Calculated properties

1. TiRu<sub>5</sub>Si<sub>4</sub> in P4/mmm, no. 123: r2SCAN+D3(BJ) D(E) averaged from about 0.4 eV below to about 0.4 eV above E<sub>F</sub> 0.226 states/eV per atom